CdZn5S3Se3 in Cm, neutral S-on-Se antisite (site 3 of 3), 36-atom cell, from the pure elements by r2SCAN+D4 -> ΔEf -0.34 eV